| crystal | space group | case | functional | remark | result |
|---|---|---|---|---|---|
| transition state for acid hydrolysis of the Al-O bond of AlCl₂(H₂O)-OAl(OH)₂(H₂O) (an Al₂O₃ cluster model) by H₃O⁺ in water | - | 3 further explicit waters, etchant at 1 mol/L, hydrolysis; at this point: Al-O breaks | B3LYP-D4/C-PCM | - | internuclear distance of the scissile Al–O bond to the leaving group 2.930 angstrom; imaginary frequency (absolute value) 56 cm^-1 |
| HfO2 | Pca21 | W on Hf's site, charge -1, spin 3/2, about C1 symmetry, nucleus: O with 3 Hf at 2.10 to 2.23 Å and 1 W at 2.23 Å, 2.23 Å from the atom with the most spin | r2SCAN on HSE06 geometries | the electron may be partly the host's own; in a test radical the isotropic part was over 25% off the all-electron value | ¹⁷O Fermi contact term -6.84 MHz; axial component of the ¹⁷O hyperfine tensor, (A∥ − A_iso)/2 1.28 MHz |